DFT results

Task: estimate the r2SCAN+rVV10 on rev-vdW-DF2 geometries result for an ordered monolayer of the sulfonic acid C10H5F17O3S (R-SO3H → RSO3* + ½ H2, R = 1H,1H,2H,2H-perfluorodecyl) on clean Ag(111) (2.78 molecules per nm², 1 per cell) (remark: not checked against measurements).
Answer: grafting energy per molecule from the vapour onto the ungrafted surface (favourable when negative) -1.97 eV and bare-substrate work function 4.53 eV